Calculated properties

Calculations on La3PdN in Pnma with DFT (r2SCAN) yield an ε_2^inter(0.5 eV) of 59, an ε_2^inter(0.75 eV) of 36, an ε_2^inter(1 eV) of 31, an ε_2^inter(1.25 eV) of 22, an ε_2^inter(1.5 eV) of 15 and an ε_2^inter(2 eV) of 11.